Simulation summary

Crystal  Space group  Functional  Ti 3d orbital occupancy per atom  Occupied Ti 3d band center relative to the Fermi level [eV]  Ta 5d orbital occupancy per atom  Occupied Ta 5d band center relative to the Fermi level [eV]  Mn 3d orbital occupancy per atom  Occupied Mn 3d band center relative to the Fermi level [eV]
Ti2TaMn2  #63  r2SCAN  2.9  -1.63  4.1  -2.32  6.0  -1.47